RPBE//rev-vdW-DF2 run on CH2CHCHCH2(ads) on Ir(211), supercell area of 1.09 nm² (remark: a forced packing, past saturation) finished: average chemisorption or physisorption energy per adsorbate at 4.6 per nm², negative if bound = -0.04 eV, average chemisorption or physisorption energy per adsorbate at 5.5 per nm², negative if bound = 0.70 eV
RPBE//rev-vdW-DF2 run on layer of NH3 adsorbed on the nitrogen-terminated (10-11) face of epsilon-TaN, supercell area of 1.12 nm² (remark: not checked against measurements; the program warned about an electronic state) finished: average chemisorption or physisorption energy per adsorbate at 7.1 per nm², negative if bound = -0.29 eV
r²SCAN+rVV10//rev-vdW-DF2 run on CH3* on Al/Rh-terminated RhAl(110), supercell area of 1.01 nm² (remark: not checked against measurements; a forced packing, past saturation) finished: average chemisorption or physisorption energy per adsorbate at 11.9 per nm², negative if bound = -1.20 eV
optB88-vdW//rev-vdW-DF2 run on NO* on Al/Co-terminated CoAl(110), supercell area of 0.91 nm² (remark: not checked against measurements) finished: average chemisorption or physisorption energy per adsorbate at 1.1 per nm², negative if bound = -2.62 eV, average chemisorption or physisorption energy per adsorbate at 4.4 per nm², negative if bound = -2.66 eV, average chemisorption or physisorption energy per adsorbate at 6.6 per nm², negative if bound = -2.41 eV, average chemisorption or physisorption energy per adsorbate at 8.8 per nm², negative if bound = -2.27 eV, average chemisorption or physisorption energy per adsorbate at 9.9 per nm², negative if bound = -2.18 eV, average chemisorption or physisorption energy per adsorbate at 13.2 per nm², negative if bound = -2.00 eV
optB88-vdW//rev-vdW-DF2 run on adlayer of iPr-dad on Si-terminated CoSi2(111), 1.49 nm² cell, iPr-dad: 1,4-diisopropyl-1,4-diazabutadiene (remark: not checked against measurements) finished: average chemisorption or physisorption energy per adsorbate at 0.7 per nm², negative if bound = -2.55 eV, average chemisorption or physisorption energy per adsorbate at 1.3 per nm², negative if bound = -2.55 eV, average chemisorption or physisorption energy per adsorbate at 2.0 per nm², negative if bound = -2.04 eV
rev-vdW-DF2 run on adlayer of cymene on Ru(10-11), 1.59 nm² cell, cymene: p-cymene (remark: not checked against measurements; a forced packing, past saturation) finished: average chemisorption or physisorption energy per adsorbate at 2.5 per nm², negative if bound = -1.82 eV
r²SCAN+rVV10//rev-vdW-DF2 run on AlF adlayer on the Al-terminated Al3Ta(110) surface, supercell area of 1.4 nm² (remark: not checked against measurements; at best metastable in rev-vdW-DF2; lies above a mixture of thinner and denser layers in rev-vdW-DF2) finished: average chemisorption or physisorption energy per adsorbate at 6.5 per nm², negative if bound = -2.27 eV
RPBE//rev-vdW-DF2 run on cod/Cu(111), 0.9 nm² cell, cod: 1,5-cyclooctadiene (remark: not checked against measurements) finished: average chemisorption or physisorption energy per adsorbate at 1.1 per nm², negative if bound = 0.46 eV, average chemisorption or physisorption energy per adsorbate at 2.2 per nm², negative if bound = 0.53 eV
optB88-vdW//rev-vdW-DF2 run on CO* on Co/Si-terminated CoSi(100), supercell area of 1.17 nm² (remark: not checked against measurements) finished: average chemisorption or physisorption energy per adsorbate at 0.9 per nm², negative if bound = -2.04 eV, average chemisorption or physisorption energy per adsorbate at 3.4 per nm², negative if bound = -2.05 eV, average chemisorption or physisorption energy per adsorbate at 5.1 per nm², negative if bound = -2.06 eV, average chemisorption or physisorption energy per adsorbate at 6.0 per nm², negative if bound = -1.85 eV, average chemisorption or physisorption energy per adsorbate at 8.5 per nm², negative if bound = -1.44 eV, average chemisorption or physisorption energy per adsorbate at 10.2 per nm², negative if bound = -1.26 eV
optB88-vdW//rev-vdW-DF2 run on an adlayer of PhMe on Mo(110), 1.12 nm² cell (remark: not checked against measurements; a forced packing, past saturation) finished: average chemisorption or physisorption energy per adsorbate at 3.6 per nm², negative if bound = -1.02 eV
optB88-vdW//rev-vdW-DF2 run on CO adlayer on the Al-terminated θ-CuAl2(001) surface, supercell area of 1.46 nm² (remark: not checked against measurements) finished: average chemisorption or physisorption energy per adsorbate at 0.7 per nm², negative if bound = -0.87 eV
RPBE//rev-vdW-DF2 run on AlF(ads) on Rh(111), supercell area of 1.01 nm² (remark: not checked against measurements) finished: average chemisorption or physisorption energy per adsorbate at 15.9 per nm², negative if bound = -2.24 eV